Relaxed structures from a DFT study of Mg on Si's site at the threading edge (a-type) dislocation in SiC (P63mc)

They can include metastable forms and reference structures, such as a clean host or a free molecule. Learned potentials proposed many of the starting structures, and made any amorphous part.

The defect in the dipole's cell (C240MgSi239, charge -1, net moment 1 μB), relaxed in r2SCAN:
480
Lattice="13.9724 -16.1839 0.0157 16.7774 16.1839 -0.0009 0 0 10.0766" pbc="T T T"
Si 19.751 -5.763 0.018
Si 22.872 -5.745 0.017
Si 3.001 -3.271 0.006
Si 8.901 -3.329 0.009
Si 11.852 -3.198 0.008
Si 18.039 -3.058 0.013
Si 21.301 -2.951 0.048
Si 24.546 -3.039 0.024
Si 9.947 -0.524 0.006
Si 12.965 -0.448 0.006
Si 16.027 -0.393 0.011
Si 26.487 -0.396 0.021
Si 4.049 2.105 0.01
Si 7.653 2.096 0.022
Si 9.013 4.909 0.001
Si 21.189 5.198 0.008
Si 16.799 13.047 0.001
Si 13.727 13.085 0
Si 4.801 -0.775 0.076
Si 7.108 -0.802 0.111
Si 19.165 -0.265 0.076
Si 23.335 -0.274 0.074
C 5.953 -3.474 1.85
C 19.732 2.599 1.839
C 22.642 2.56 1.846
C 14.845 -13.968 1.899
C 13.499 -11.274 1.897
C 16.628 -11.321 1.907
C 10.439 -11.235 1.889
C 9.006 -8.579 1.883
C 12.042 -8.599 1.892
C 15.116 -8.593 1.901
C 18.225 -8.587 1.907
C 21.331 -8.556 1.909
C 7.483 -6.004 1.877
C 10.505 -5.955 1.887
C 13.529 -5.904 1.896
C 16.613 -5.855 1.901
C 19.731 -5.782 1.916
C 22.89 -5.768 1.912
C 8.904 -3.36 1.885
C 3.015 -3.266 1.888
C 11.85 -3.222 1.896
C 14.882 -3.17 1.899
C 18.01 -3.074 1.907
C 21.296 -3.086 1.887
C 24.572 -3.06 1.913
C 7.289 -0.757 1.938
C 4.671 -0.686 1.926
C 1.831 -0.495 1.875
C 10.031 -0.544 1.886
C 12.972 -0.458 1.891
C 15.986 -0.401 1.897
C 26.53 -0.404 1.906
C 29.587 -0.443 1.899
C 19.012 -0.169 1.919
C 23.485 -0.197 1.903
C 4.109 2.091 1.896
C 7.514 2.056 1.903
C 10.787 2.212 1.894
C 13.894 2.294 1.885
C 25.513 2.344 1.883
C 28.52 2.257 1.891
C 16.877 2.386 1.868
C 5.822 4.806 1.893
C 8.983 4.88 1.901
C 12.109 4.971 1.892
C 15.164 5.033 1.883
C 18.153 5.117 1.872
C 24.215 5.06 1.875
C 21.184 5.151 1.88
C 10.47 7.667 1.894
C 13.561 7.7 1.888
C 16.607 7.722 1.882
C 19.647 7.699 1.879
C 22.725 7.658 1.878
C 21.195 10.219 1.875
C 18.17 10.333 1.883
C 12.042 10.395 1.89
C 15.129 10.381 1.886
C 16.807 13.032 1.887
C 13.746 13.066 1.89
Si 13.207 -14.86 2.526
Si 11.923 -12.158 2.524
Si 15.018 -12.187 2.523
Si 10.505 -9.483 2.524
Si 13.566 -9.494 2.526
Si 16.668 -9.504 2.526
Si 19.788 -9.518 2.525
Si 9.003 -6.85 2.524
Si 5.945 -6.813 2.523
Si 12.03 -6.834 2.525
Si 15.093 -6.789 2.526
Si 18.206 -6.738 2.528
Si 21.318 -6.689 2.529
Si 7.452 -4.291 2.516
Si 4.443 -4.249 2.516
Si 10.42 -4.207 2.523
Si 13.41 -4.119 2.524
Si 16.509 -4.042 2.526
Si 26.099 -3.987 2.535
Si 19.731 -3.898 2.53
Si 22.883 -3.9 2.529
Si 5.972 -1.775 2.511
Si 8.723 -1.615 2.522
Si 3.184 -1.506 2.533
Si 11.571 -1.437 2.52
Si 14.565 -1.38 2.515
Si 17.685 -1.271 2.504
Si 24.84 -1.262 2.533
Si 27.985 -1.34 2.531
Si 5.722 0.967 2.469
Si 9.295 1.179 2.505
Si 2.369 1.252 2.505
Si 12.451 1.317 2.513
Si 15.492 1.38 2.508
Si 26.922 1.364 2.524
Si 18.433 1.506 2.487
Si 23.954 1.472 2.52
Si 4.211 3.908 2.5
Si 7.425 3.892 2.5
Si 10.6 4.017 2.51
Si 13.689 4.086 2.513
Si 25.663 4.091 2.521
Si 16.708 4.151 2.509
Si 19.677 4.304 2.522
Si 22.682 4.27 2.528
Si 8.93 6.719 2.515
Si 12.034 6.778 2.516
Si 15.099 6.81 2.517
Si 18.124 6.848 2.519
Si 24.242 6.783 2.522
Si 21.18 6.859 2.523
Si 19.658 9.42 2.521
Si 10.465 9.499 2.516
Si 13.573 9.492 2.518
Si 16.63 9.476 2.52
Si 18.257 12.081 2.521
Si 15.238 12.154 2.519
Si 17.053 14.806 2.516
Mg 21.28 -0.985 2.583
Si 21.177 1.899 2.624
C 5.953 -1.863 4.328
C 13.257 -14.865 4.426
C 11.943 -12.167 4.42
C 15.035 -12.19 4.423
C 10.509 -9.494 4.416
C 13.572 -9.501 4.421
C 16.673 -9.503 4.428
C 19.79 -9.529 4.435
C 9.003 -6.863 4.407
C 5.941 -6.823 4.403
C 12.026 -6.847 4.416
C 15.085 -6.798 4.426
C 18.205 -6.733 4.436
C 21.32 -6.696 4.438
C 4.438 -4.277 4.388
C 7.452 -4.322 4.392
C 10.414 -4.233 4.406
C 13.387 -4.135 4.42
C 16.485 -4.053 4.432
C 26.144 -4.009 4.437
C 22.959 -3.943 4.449
C 8.748 -1.691 4.402
C 3.227 -1.528 4.408
C 11.527 -1.465 4.415
C 14.505 -1.406 4.413
C 28.045 -1.355 4.426
C 17.593 -1.317 4.402
C 24.945 -1.301 4.426
C 5.662 1.049 4.415
C 9.267 1.178 4.422
C 2.407 1.256 4.416
C 12.394 1.306 4.418
C 15.425 1.37 4.413
C 23.988 1.437 4.413
C 26.975 1.353 4.419
C 18.34 1.546 4.398
C 21.159 1.708 4.355
C 4.214 3.918 4.411
C 7.415 3.865 4.415
C 10.584 4.005 4.415
C 13.667 4.071 4.414
C 16.685 4.147 4.408
C 25.67 4.074 4.416
C 22.684 4.238 4.406
C 19.663 4.279 4.401
C 8.923 6.705 4.419
C 12.031 6.765 4.417
C 15.095 6.8 4.412
C 18.119 6.839 4.403
C 21.177 6.846 4.401
C 24.241 6.775 4.407
C 19.657 9.407 4.4
C 10.478 9.481 4.422
C 13.587 9.479 4.416
C 16.639 9.468 4.408
C 15.271 12.141 4.412
C 18.278 12.07 4.401
C 17.107 14.79 4.412
C 19.716 -3.859 4.452
C 21.857 -1.218 4.619
Si 14.872 -13.974 5.047
Si 10.444 -11.256 5.045
Si 13.509 -11.284 5.043
Si 16.633 -11.321 5.04
Si 9.004 -8.594 5.044
Si 12.041 -8.612 5.044
Si 15.116 -8.599 5.044
Si 18.231 -8.582 5.046
Si 21.33 -8.553 5.047
Si 7.478 -6.025 5.043
Si 10.497 -5.974 5.044
Si 13.519 -5.917 5.044
Si 16.607 -5.861 5.047
Si 22.897 -5.761 5.048
Si 19.752 -5.744 5.046
Si 5.949 -3.519 5.046
Si 8.893 -3.415 5.049
Si 3.039 -3.281 5.035
Si 11.822 -3.241 5.043
Si 14.854 -3.185 5.044
Si 18.004 -3.09 5.049
Si 24.617 -3.069 5.049
Si 4.783 -0.703 5.001
Si 12.903 -0.472 5.047
Si 15.886 -0.395 5.046
Si 26.574 -0.42 5.042
Si 23.462 -0.334 5.04
Si 7.504 2.017 5.039
Si 4.107 2.107 5.022
Si 10.758 2.208 5.038
Si 28.546 2.24 5.046
Si 13.85 2.282 5.041
Si 25.522 2.296 5.047
Si 16.818 2.391 5.049
Si 19.746 2.54 5.034
Si 22.626 2.477 5.032
Si 5.819 4.801 5.03
Si 8.972 4.864 5.027
Si 12.096 4.963 5.034
Si 15.149 5.025 5.037
Si 24.212 5.037 5.045
Si 18.151 5.104 5.041
Si 21.184 5.12 5.033
Si 22.72 7.642 5.041
Si 10.468 7.663 5.034
Si 13.56 7.693 5.036
Si 16.608 7.714 5.038
Si 19.647 7.686 5.038
Si 21.193 10.203 5.04
Si 18.179 10.325 5.037
Si 12.056 10.387 5.037
Si 15.141 10.375 5.037
Si 16.839 13.024 5.036
Si 13.781 13.061 5.035
Si 21.421 -2.935 5.106
Si 7.26 -1.01 5.094
Si 9.961 -0.56 5.064
Si 1.905 -0.504 5.056
Si 29.642 -0.453 5.053
Si 18.727 -0.105 5.094
C 14.864 -13.968 6.941
C 13.505 -11.27 6.933
C 16.627 -11.313 6.936
C 10.444 -11.239 6.93
C 9.008 -8.57 6.924
C 12.041 -8.593 6.931
C 15.115 -8.59 6.937
C 18.231 -8.588 6.945
C 21.332 -8.558 6.946
C 7.484 -5.994 6.917
C 10.495 -5.941 6.926
C 13.521 -5.897 6.934
C 16.611 -5.855 6.944
C 19.743 -5.762 6.947
C 5.95 -3.497 6.907
C 3.034 -3.278 6.905
C 8.868 -3.346 6.915
C 11.815 -3.217 6.927
C 14.861 -3.167 6.934
C 18.001 -3.079 6.948
C 5.127 -0.785 6.875
C 6.769 -0.807 6.889
C 2.03 -0.509 6.938
C 9.807 -0.548 6.941
C 12.873 -0.466 6.932
C 15.915 -0.413 6.928
C 26.597 -0.414 6.934
C 29.673 -0.449 6.941
C 18.953 -0.316 6.896
C 23.565 -0.321 6.935
C 4.107 2.111 6.925
C 7.589 2.087 6.936
C 10.801 2.227 6.934
C 13.883 2.292 6.931
C 25.526 2.314 6.931
C 28.543 2.251 6.935
C 16.872 2.364 6.93
C 19.75 2.578 6.897
C 22.637 2.558 6.896
C 5.831 4.79 6.932
C 8.998 4.896 6.923
C 12.113 4.982 6.926
C 15.167 5.032 6.925
C 18.16 5.12 6.918
C 24.213 5.068 6.922
C 21.183 5.18 6.901
C 10.469 7.678 6.93
C 13.565 7.705 6.927
C 16.611 7.728 6.921
C 19.645 7.714 6.914
C 22.724 7.677 6.916
C 21.193 10.227 6.913
C 18.176 10.341 6.916
C 12.046 10.399 6.932
C 15.138 10.388 6.925
C 16.838 13.035 6.92
C 13.767 13.07 6.926
C 22.875 -5.745 6.95
C 24.582 -3.06 6.952
C 21.29 -2.91 7.005
Si 4.573 -2.492 7.546
Si 21.202 3.483 7.548
Si 16.519 -13.114 7.569
Si 13.354 -13.049 7.567
Si 11.992 -10.366 7.565
Si 15.082 -10.392 7.565
Si 18.227 -10.438 7.566
Si 8.97 -10.306 7.565
Si 7.49 -7.708 7.563
Si 10.524 -7.698 7.565
Si 13.569 -7.689 7.564
Si 16.662 -7.676 7.566
Si 19.773 -7.621 7.568
Si 22.875 -7.59 7.571
Si 5.954 -5.18 7.564
Si 8.962 -5.092 7.568
Si 11.969 -5.002 7.563
Si 15.026 -4.968 7.565
Si 18.135 -4.897 7.568
Si 24.474 -4.859 7.572
Si 21.301 -4.797 7.584
Si 7.338 -2.543 7.569
Si 10.246 -2.328 7.564
Si 13.26 -2.258 7.562
Si 16.336 -2.207 7.565
Si 26.237 -2.185 7.571
Si 19.522 -2.095 7.575
Si 23.057 -2.07 7.591
Si 3.751 0.339 7.566
Si 8.088 0.336 7.586
Si 0.552 0.445 7.559
Si 11.237 0.452 7.569
Si 14.298 0.512 7.568
Si 25.16 0.546 7.575
Si 28.2 0.481 7.57
Si 17.297 0.6 7.577
Si 20.13 0.893 7.551
Si 22.346 0.856 7.556
Si 5.839 2.923 7.569
Si 9.13 3.091 7.557
Si 12.285 3.192 7.56
Si 27.075 3.178 7.567
Si 15.326 3.258 7.565
Si 24.138 3.333 7.559
Si 18.262 3.388 7.558
Si 7.39 5.77 7.553
Si 10.523 5.861 7.554
Si 13.616 5.92 7.557
Si 16.643 5.977 7.559
Si 19.661 5.998 7.559
Si 22.718 5.962 7.561
Si 21.187 8.514 7.56
Si 12.016 8.602 7.556
Si 15.093 8.618 7.557
Si 18.138 8.597 7.557
Si 19.722 11.162 7.557
Si 13.622 11.292 7.556
Si 16.695 11.267 7.556
Si 18.414 13.903 7.555
Si 15.367 13.962 7.554
C 8.961 -10.297 9.446
C 7.494 -7.691 9.443
C 5.958 -5.149 9.435
C 8.979 -5.073 9.45
C 4.517 -2.479 9.429
C 7.396 -2.503 9.436
C 3.563 0.366 9.434
C 8.286 0.373 9.442
C 17.449 0.606 9.45
C 20.408 0.892 9.438
C 22.043 0.874 9.441
C 15.37 3.273 9.446
C 24.107 3.343 9.428
C 18.298 3.394 9.423
C 21.203 3.538 9.413
C 16.655 5.983 9.443
C 19.663 6.018 9.438
C 22.722 5.983 9.438
C 21.192 8.528 9.441
C 15.092 8.624 9.449
C 18.135 8.605 9.444
C 19.709 11.168 9.446
C 16.68 11.276 9.45
C 18.366 13.914 9.446
C 15.323 13.971 9.45
C 14.431 -15.725 9.459
C 16.492 -13.106 9.471
C 13.322 -13.036 9.461
C 11.982 -10.354 9.456
C 15.074 -10.384 9.466
C 18.228 -10.443 9.473
C 10.527 -7.687 9.452
C 13.571 -7.677 9.461
C 16.666 -7.67 9.468
C 19.771 -7.622 9.473
C 11.985 -4.984 9.458
C 15.042 -4.953 9.463
C 18.146 -4.885 9.471
C 24.462 -4.856 9.474
C 21.303 -4.814 9.469
C 10.296 -2.304 9.453
C 13.308 -2.239 9.459
C 16.381 -2.187 9.465
C 26.193 -2.178 9.472
C 19.561 -2.064 9.49
C 23.003 -2.077 9.501
C 11.346 0.473 9.45
C 14.393 0.529 9.456
C 28.124 0.495 9.461
C 25.039 0.57 9.458
C 5.845 2.879 9.466
C 9.164 3.104 9.465
C 12.326 3.207 9.456
C 27.043 3.197 9.451
C 7.391 5.765 9.46
C 10.535 5.867 9.459
C 13.63 5.93 9.452
C 8.903 8.588 9.459
C 12.015 8.607 9.455
C 13.606 11.298 9.452
Si 14.813 -13.964 10.086
Si 13.485 -11.264 10.084
Si 16.612 -11.309 10.087
Si 10.425 -11.231 10.082
Si 9.002 -8.564 10.082
Si 12.039 -8.586 10.082
Si 15.114 -8.582 10.084
Si 18.233 -8.583 10.086
Si 21.333 -8.55 10.088
Si 7.484 -5.972 10.082
Si 10.505 -5.934 10.083
Si 13.534 -5.885 10.082
Si 16.626 -5.842 10.084
Si 5.95 -3.434 10.065
Si 14.899 -3.149 10.083
Si 1.897 -0.498 10.069
Si 29.585 -0.438 10.089
Si 10.857 2.24 10.079
Si 13.942 2.306 10.076
Si 25.47 2.324 10.082
Si 28.489 2.258 10.083
Si 16.941 2.375 10.068
Si 19.823 2.571 10.055
Si 22.58 2.551 10.062
Si 5.832 4.789 10.07
Si 12.134 4.995 10.076
Si 15.188 5.045 10.074
Si 18.185 5.122 10.072
Si 24.196 5.065 10.076
Si 10.474 7.687 10.075
Si 13.567 7.717 10.075
Si 16.614 7.733 10.076
Si 19.649 7.728 10.079
Si 22.728 7.687 10.08
Si 21.197 10.247 10.079
Si 18.164 10.346 10.078
Si 12.031 10.414 10.075
Si 15.124 10.398 10.075

The defect in the dipole's cell (C240MgSi239, charge -2), relaxed in r2SCAN:
480
Lattice="13.9724 -16.1839 0.0157 16.7774 16.1839 -0.0009 0 0 10.0766" pbc="T T T"
Si 19.748 -5.772 0.02
Si 22.863 -5.747 0.021
Si 2.997 -3.269 0.006
Si 8.904 -3.325 0.01
Si 11.86 -3.197 0.009
Si 14.91 -3.15 0.009
Si 18.045 -3.063 0.019
Si 21.283 -2.96 0.047
Si 24.528 -3.039 0.022
Si 9.959 -0.524 0.007
Si 12.987 -0.451 0.008
Si 16.056 -0.398 0.017
Si 26.464 -0.397 0.02
Si 4.046 2.102 0.009
Si 7.663 2.092 0.022
Si 9.022 4.904 0.001
Si 21.19 5.203 0.007
Si 16.79 13.047 0
Si 13.714 13.085 -0.001
Si 4.799 -0.775 0.077
Si 7.11 -0.801 0.11
Si 19.173 -0.264 0.074
Si 23.319 -0.27 0.073
C 19.734 2.61 1.828
C 22.653 2.579 1.832
C 14.837 -13.971 1.898
C 13.495 -11.276 1.896
C 16.625 -11.327 1.907
C 10.436 -11.233 1.887
C 9.008 -8.571 1.882
C 12.041 -8.598 1.892
C 15.115 -8.597 1.901
C 18.224 -8.597 1.907
C 21.332 -8.564 1.91
C 7.483 -5.999 1.877
C 10.506 -5.951 1.888
C 13.531 -5.905 1.897
C 16.613 -5.862 1.903
C 19.728 -5.796 1.917
C 22.883 -5.769 1.918
C 5.951 -3.472 1.85
C 8.905 -3.355 1.886
C 3.01 -3.264 1.888
C 11.855 -3.221 1.897
C 14.889 -3.175 1.899
C 18.018 -3.086 1.908
C 21.283 -3.101 1.88
C 24.554 -3.061 1.909
C 7.287 -0.757 1.938
C 4.667 -0.689 1.925
C 1.823 -0.497 1.875
C 10.039 -0.544 1.887
C 12.99 -0.463 1.894
C 16.014 -0.41 1.905
C 26.505 -0.405 1.908
C 29.571 -0.444 1.899
C 19.036 -0.174 1.904
C 23.455 -0.197 1.901
C 4.106 2.088 1.895
C 7.523 2.054 1.904
C 10.804 2.211 1.894
C 13.916 2.288 1.885
C 25.505 2.345 1.879
C 28.51 2.256 1.89
C 16.903 2.376 1.873
C 5.824 4.799 1.893
C 8.99 4.876 1.902
C 12.12 4.969 1.893
C 15.177 5.028 1.884
C 18.158 5.122 1.871
C 24.217 5.072 1.873
C 21.187 5.16 1.88
C 10.471 7.666 1.896
C 13.563 7.699 1.889
C 16.606 7.725 1.882
C 19.645 7.705 1.879
C 22.725 7.666 1.878
C 21.193 10.223 1.875
C 18.165 10.336 1.883
C 12.035 10.396 1.891
C 15.123 10.383 1.886
C 16.798 13.033 1.887
C 13.732 13.067 1.888
Si 13.194 -14.862 2.525
Si 11.916 -12.159 2.522
Si 15.013 -12.19 2.522
Si 10.504 -9.48 2.523
Si 13.564 -9.495 2.525
Si 16.667 -9.509 2.526
Si 19.789 -9.524 2.526
Si 5.944 -6.807 2.523
Si 9.005 -6.844 2.524
Si 12.032 -6.831 2.525
Si 15.094 -6.791 2.527
Si 18.204 -6.746 2.53
Si 21.313 -6.694 2.531
Si 7.453 -4.286 2.517
Si 4.439 -4.245 2.516
Si 10.424 -4.201 2.523
Si 13.418 -4.117 2.526
Si 16.516 -4.042 2.53
Si 26.08 -3.982 2.535
Si 19.72 -3.91 2.532
Si 22.861 -3.892 2.533
Si 5.97 -1.775 2.511
Si 8.728 -1.61 2.522
Si 3.178 -1.505 2.532
Si 11.587 -1.436 2.522
Si 14.594 -1.382 2.525
Si 17.734 -1.279 2.536
Si 24.794 -1.26 2.535
Si 27.959 -1.34 2.53
Si 5.724 0.961 2.468
Si 9.315 1.182 2.506
Si 2.361 1.251 2.504
Si 12.478 1.313 2.515
Si 15.525 1.368 2.517
Si 26.906 1.363 2.522
Si 18.469 1.49 2.51
Si 23.938 1.474 2.514
Si 4.211 3.903 2.499
Si 7.432 3.888 2.5
Si 10.612 4.014 2.51
Si 13.705 4.078 2.514
Si 16.725 4.137 2.513
Si 25.657 4.093 2.518
Si 19.681 4.304 2.524
Si 22.684 4.28 2.527
Si 8.933 6.716 2.515
Si 12.038 6.775 2.517
Si 15.103 6.804 2.517
Si 18.123 6.848 2.519
Si 24.243 6.792 2.521
Si 21.18 6.865 2.523
Si 19.655 9.423 2.521
Si 10.458 9.502 2.518
Si 13.567 9.493 2.518
Si 16.624 9.478 2.52
Si 18.249 12.084 2.521
Si 15.226 12.156 2.518
Si 17.039 14.807 2.515
Mg 21.269 -1.003 2.551
Si 21.184 1.918 2.606
C 5.954 -1.859 4.328
C 21.189 1.816 4.326
C 13.242 -14.866 4.424
C 11.936 -12.168 4.419
C 15.029 -12.193 4.423
C 10.507 -9.491 4.415
C 13.569 -9.503 4.421
C 16.669 -9.511 4.429
C 19.79 -9.534 4.435
C 9.005 -6.852 4.407
C 5.941 -6.812 4.403
C 12.026 -6.845 4.417
C 15.084 -6.802 4.427
C 18.198 -6.749 4.437
C 21.313 -6.699 4.441
C 4.434 -4.27 4.389
C 7.453 -4.314 4.393
C 10.418 -4.226 4.407
C 13.391 -4.133 4.422
C 16.482 -4.058 4.435
C 26.113 -3.992 4.438
C 8.756 -1.683 4.404
C 3.219 -1.525 4.408
C 11.551 -1.461 4.418
C 14.559 -1.403 4.421
C 17.717 -1.308 4.429
C 24.806 -1.281 4.43
C 27.993 -1.35 4.425
C 5.657 1.046 4.413
C 9.286 1.179 4.422
C 2.398 1.256 4.415
C 12.422 1.302 4.419
C 15.468 1.351 4.414
C 26.954 1.354 4.417
C 18.437 1.458 4.405
C 23.96 1.45 4.408
C 4.213 3.914 4.41
C 7.422 3.863 4.415
C 10.596 4.003 4.415
C 13.683 4.063 4.414
C 16.712 4.116 4.411
C 25.664 4.078 4.414
C 19.668 4.298 4.402
C 22.695 4.281 4.403
C 8.925 6.703 4.419
C 12.031 6.767 4.417
C 15.1 6.791 4.413
C 18.117 6.845 4.404
C 24.247 6.795 4.406
C 21.176 6.863 4.4
C 19.652 9.416 4.4
C 10.461 9.5 4.423
C 13.577 9.483 4.417
C 16.631 9.473 4.408
C 15.253 12.148 4.412
C 18.268 12.076 4.402
C 17.085 14.793 4.412
C 19.68 -3.898 4.454
C 22.898 -3.879 4.455
C 21.272 -1.049 4.688
Si 14.861 -13.977 5.046
Si 10.438 -11.255 5.043
Si 13.503 -11.286 5.042
Si 16.63 -11.326 5.04
Si 9.007 -8.583 5.044
Si 12.04 -8.611 5.044
Si 15.115 -8.602 5.044
Si 18.228 -8.589 5.047
Si 21.331 -8.554 5.048
Si 7.479 -6.018 5.043
Si 10.501 -5.967 5.045
Si 13.521 -5.915 5.045
Si 16.606 -5.863 5.048
Si 19.739 -5.754 5.049
Si 5.948 -3.514 5.046
Si 8.896 -3.409 5.049
Si 3.032 -3.278 5.035
Si 11.831 -3.237 5.044
Si 14.865 -3.183 5.045
Si 18.002 -3.085 5.049
Si 4.781 -0.703 5.001
Si 12.948 -0.478 5.046
Si 16.012 -0.425 5.035
Si 26.502 -0.414 5.039
Si 19.246 -0.279 5.025
Si 23.241 -0.291 5.027
Si 7.522 2.018 5.04
Si 4.103 2.105 5.021
Si 10.784 2.205 5.039
Si 28.529 2.238 5.044
Si 13.893 2.267 5.04
Si 16.901 2.323 5.042
Si 25.502 2.296 5.044
Si 19.748 2.55 5.03
Si 22.638 2.532 5.03
Si 5.823 4.797 5.03
Si 8.983 4.862 5.027
Si 12.111 4.959 5.034
Si 15.173 5.004 5.036
Si 18.154 5.103 5.041
Si 21.183 5.136 5.031
Si 24.218 5.06 5.044
Si 10.465 7.67 5.034
Si 13.563 7.69 5.036
Si 16.606 7.715 5.038
Si 19.643 7.692 5.038
Si 22.72 7.653 5.04
Si 21.189 10.209 5.04
Si 18.172 10.329 5.036
Si 12.041 10.397 5.037
Si 15.132 10.379 5.037
Si 16.824 13.026 5.036
Si 13.755 13.066 5.035
Si 22.871 -5.728 5.05
Si 24.567 -3.053 5.051
Si 21.28 -2.876 5.096
Si 7.263 -1.004 5.093
Si 9.981 -0.56 5.064
Si 1.891 -0.504 5.055
Si 29.611 -0.452 5.051
C 14.855 -13.972 6.94
C 13.5 -11.273 6.932
C 16.624 -11.319 6.935
C 10.44 -11.238 6.929
C 9.011 -8.562 6.924
C 12.041 -8.592 6.931
C 15.114 -8.595 6.938
C 18.23 -8.597 6.945
C 21.333 -8.564 6.947
C 7.485 -5.987 6.917
C 10.497 -5.937 6.926
C 13.522 -5.899 6.935
C 16.611 -5.863 6.946
C 19.74 -5.775 6.949
C 5.949 -3.494 6.908
C 3.03 -3.275 6.905
C 8.871 -3.342 6.915
C 11.821 -3.216 6.929
C 14.868 -3.173 6.938
C 5.126 -0.783 6.875
C 6.772 -0.806 6.889
C 2.019 -0.51 6.937
C 9.82 -0.547 6.941
C 12.895 -0.471 6.933
C 29.653 -0.45 6.939
C 15.945 -0.428 6.924
C 26.566 -0.417 6.929
C 18.979 -0.332 6.913
C 23.507 -0.328 6.917
C 4.103 2.107 6.925
C 7.599 2.085 6.936
C 10.818 2.224 6.934
C 28.531 2.249 6.933
C 13.904 2.282 6.93
C 16.899 2.341 6.926
C 25.516 2.313 6.927
C 19.759 2.584 6.897
C 22.642 2.575 6.895
C 5.833 4.784 6.931
C 9.006 4.892 6.923
C 12.124 4.978 6.926
C 15.179 5.023 6.924
C 18.164 5.122 6.918
C 24.217 5.081 6.92
C 21.186 5.191 6.9
C 10.471 7.676 6.93
C 13.567 7.703 6.927
C 16.61 7.73 6.921
C 19.643 7.72 6.914
C 22.725 7.686 6.916
C 21.191 10.232 6.913
C 18.172 10.345 6.917
C 12.039 10.401 6.933
C 15.132 10.39 6.925
C 16.829 13.037 6.92
C 13.753 13.071 6.926
C 22.87 -5.747 6.95
C 18.006 -3.09 6.955
C 24.563 -3.059 6.956
C 21.279 -2.933 7.008
Si 4.572 -2.491 7.546
Si 21.201 3.491 7.545
Si 13.344 -13.052 7.565
Si 16.513 -13.118 7.568
Si 11.989 -10.366 7.563
Si 15.079 -10.396 7.564
Si 18.227 -10.444 7.567
Si 8.971 -10.299 7.565
Si 7.491 -7.703 7.563
Si 10.526 -7.693 7.565
Si 13.57 -7.69 7.564
Si 16.662 -7.68 7.567
Si 19.772 -7.627 7.569
Si 22.874 -7.591 7.57
Si 5.953 -5.177 7.564
Si 8.964 -5.087 7.568
Si 11.974 -5 7.564
Si 15.03 -4.969 7.566
Si 18.137 -4.899 7.571
Si 24.464 -4.858 7.574
Si 21.296 -4.8 7.585
Si 7.339 -2.541 7.569
Si 10.254 -2.327 7.565
Si 13.273 -2.26 7.563
Si 16.352 -2.211 7.565
Si 26.215 -2.188 7.569
Si 19.522 -2.082 7.59
Si 23.023 -2.08 7.592
Si 3.745 0.337 7.565
Si 8.099 0.334 7.585
Si 0.538 0.442 7.558
Si 11.259 0.447 7.568
Si 14.337 0.498 7.561
Si 25.122 0.54 7.559
Si 28.175 0.478 7.565
Si 17.359 0.559 7.554
Si 20.124 0.892 7.564
Si 22.328 0.876 7.563
Si 5.843 2.919 7.568
Si 9.145 3.087 7.557
Si 12.308 3.184 7.558
Si 15.356 3.238 7.558
Si 27.064 3.177 7.564
Si 24.137 3.345 7.557
Si 18.269 3.381 7.555
Si 7.395 5.765 7.553
Si 10.533 5.858 7.554
Si 13.628 5.913 7.555
Si 16.649 5.974 7.558
Si 19.661 6 7.558
Si 22.718 5.969 7.56
Si 21.185 8.518 7.559
Si 12.016 8.601 7.556
Si 15.092 8.617 7.557
Si 18.136 8.599 7.557
Si 19.718 11.164 7.557
Si 13.613 11.293 7.556
Si 16.688 11.268 7.556
Si 18.406 13.902 7.555
Si 15.353 13.961 7.553
C 8.963 -10.289 9.445
C 7.495 -7.685 9.443
C 5.958 -5.146 9.435
C 4.515 -2.478 9.429
C 7.396 -2.502 9.436
C 3.557 0.363 9.434
C 8.292 0.37 9.442
C 17.468 0.598 9.444
C 25.021 0.57 9.448
C 20.414 0.902 9.446
C 22.044 0.887 9.446
C 27.037 3.198 9.448
C 15.389 3.266 9.444
C 18.304 3.397 9.42
C 24.11 3.355 9.423
C 21.206 3.548 9.409
C 16.66 5.985 9.443
C 19.665 6.024 9.437
C 22.724 5.992 9.437
C 21.192 8.533 9.441
C 15.091 8.626 9.449
C 18.134 8.609 9.444
C 19.706 11.17 9.446
C 16.675 11.277 9.449
C 18.36 13.913 9.446
C 15.313 13.969 9.449
C 14.42 -15.728 9.458
C 16.487 -13.111 9.471
C 13.314 -13.039 9.46
C 18.228 -10.452 9.473
C 11.98 -10.353 9.456
C 15.072 -10.389 9.466
C 10.529 -7.683 9.452
C 13.572 -7.679 9.462
C 16.666 -7.678 9.469
C 19.771 -7.633 9.474
C 8.981 -5.07 9.45
C 11.988 -4.984 9.459
C 15.045 -4.958 9.464
C 18.148 -4.894 9.473
C 24.454 -4.858 9.475
C 21.297 -4.827 9.47
C 10.301 -2.305 9.454
C 13.316 -2.243 9.46
C 16.39 -2.195 9.468
C 26.18 -2.18 9.471
C 19.565 -2.075 9.501
C 22.986 -2.078 9.5
C 11.359 0.469 9.451
C 14.414 0.521 9.455
C 28.108 0.492 9.46
C 5.847 2.873 9.465
C 9.175 3.099 9.465
C 12.343 3.202 9.456
C 7.395 5.757 9.46
C 10.543 5.864 9.459
C 13.639 5.927 9.451
C 8.903 8.584 9.46
C 12.016 8.605 9.456
C 13.6 11.298 9.452
Si 14.804 -13.967 10.085
Si 13.482 -11.266 10.083
Si 16.61 -11.314 10.086
Si 10.421 -11.23 10.081
Si 9.003 -8.558 10.081
Si 12.039 -8.584 10.082
Si 15.115 -8.585 10.084
Si 18.233 -8.591 10.086
Si 21.334 -8.556 10.088
Si 7.485 -5.968 10.082
Si 10.508 -5.93 10.083
Si 13.538 -5.885 10.084
Si 16.629 -5.846 10.086
Si 5.949 -3.432 10.065
Si 1.889 -0.499 10.068
Si 29.57 -0.44 10.089
Si 10.876 2.236 10.079
Si 13.966 2.296 10.076
Si 25.46 2.324 10.077
Si 28.478 2.256 10.081
Si 16.963 2.36 10.071
Si 19.827 2.576 10.055
Si 22.582 2.563 10.058
Si 5.834 4.782 10.07
Si 12.145 4.99 10.075
Si 15.2 5.036 10.074
Si 18.189 5.12 10.073
Si 24.196 5.073 10.075
Si 10.475 7.685 10.075
Si 13.569 7.714 10.075
Si 16.614 7.733 10.076
Si 19.648 7.73 10.079
Si 22.728 7.693 10.08
Si 21.195 10.25 10.079
Si 18.16 10.347 10.078
Si 12.024 10.413 10.075
Si 15.118 10.398 10.075
